Formula; Symmetry; Case; Functional; Remark; Result
(110) RuWO5 surface; Amm2; 5.4 Å thick film; PBEsol; -; surface energy 0.6 J/m2
BaAlBO3F2; P-62c; As_O center, 1 out of 18; PBEsol+D3; -; "net spin moment of the cell 1 μB; largest spin moment on one atom 0.619 μB"
RuPtNi2Al4; P4/mmm; Cu_Ni center (site 1 of 2), 1 out of 8; optB86b-vdW; doubtful: it includes the strain energy of another functional's geometry; substitution energy 0.8 eV
Sc4BBi2; I4/mmm; Sn substituting for Bi, 1 in 10; r2SCAN; -; substitution energy -0.1 eV
MgHgZn2Te3Se; Cm; -; HSE06; -; energy of formation -0.7 eV/atom
(11-20) Hf2S3 surface; R-3; 12.1 Å thick film; r2SCAN; -; density of states within about 0.2 eV of the Fermi level 0.330 states/eV per atom
Bi3Sb3O3AsS5; Cmm2; intermediate pair; r2SCAN+D3(BJ); doubtful; interaction energy of the pair (negative for attraction) 1.183 eV
(110) ordered LaIn0.5Ga0.5 surface; Fm-3m; 13.5 Å thick film; r2SCAN; -; "mean distance to the nearest neighbour 3.326 Å; distance between the film's outermost nuclei 11.17 Å; shortest distance between two atoms 3.276 Å"
Ta3V2Mo3; Immm; (010) surface, 4.5 Å film; r2SCAN+SOC; -; density of states within about 0.2 eV of the Fermi level 1.241 states/eV per atom
sodium tetrathiotantalate; I-42m; -; SevenNet-0 (machine-learned potential); -; lowest optical phonon at the zone centre (negative if imaginary) 35.69 cm⁻¹
Pt3NiCu4; Amm2; neutral V_Pt center (next to 5 Cu, 1 Ni and 6 Pt), 32-site supercell, all Δμ = 0 relative to the elemental phases; PBEsol; -; defect formation energy 1.5 eV
cesium hexachlorocerate(IV); P-3m1; (0001) surface plane, 6.0 Å thick film; r2SCAN; -; electron affinity 5.3 eV
(110) WAu surface; Pm-3m; 9.0 Å thick film; r2SCAN; -; surface energy 0.6 J/m2
(100) ordered Cd0.5Zn0.5Se surface; Pmn21; 4.1 Å thick film; HSE06; -; electron affinity 3.3 eV
(001) Ba2SnTe3 surface; C2/c; 13.6 Å thick film; r2SCAN; -; ionization energy 4.1 eV
InAlTe3; Cmc21; -; r2SCAN+D3(BJ); -; mean electron mass 0.51 m_e
Sc2InGaN4; Pmmm; neutral V_Sc center, 32-site supercell, all Δμ = 0 relative to the elemental phases; PBEsol; doubtful; defect formation energy 9.3 eV
ZrRuSb; F-43m; -; HISS; -; density of states within about 0.4 eV of the Fermi level 0.920 states/eV per atom
Ga2S2Te; I41md; Sb_Te center, 1 out of 8; PBEsol; -; "net spin moment of the cell 1 μB; largest spin moment on one atom 0.348 μB"
Hf3AlP; Cmcm; -; WC; -; theoretical band gap 0.0 eV
(0001) hexagonal LaH3O3 surface; P63/m; 7.6 Å thick film; BLYP; -; ionization energy 5.4 eV
Ta2CuCo3Al3; Amm2; -; PBEsol; doubtful: the cell and its end members may not have kept one structure; energy of mixing from CuCoAl and TaCoAl in the P-62m structure -3.386 meV/atom
ScTiSi; P4/nmm; vanadium atom occupying a titanium lattice site, 1 out of 8; AM05; -; density of states within about 0.4 eV of the Fermi level 0.916 states/eV per atom
LaFeAl11; P-1; neutral V_Al center (next to 12 Al, 1 Fe and 1 La), 26-site supercell, all Δμ = 0 relative to the elemental phases; r2SCAN-L; doubtful: it includes the strain energy of another functional's geometry; defect formation energy 0.9 eV